Simulation summary

According to r2SCAN+D3(BJ), the (11-20) surface of Ca4In3 (R-3) (14.5 Å film) has a mean density of states in a window of roughly ±0.2 eV centred on EF of 0.735 states/eV per atom.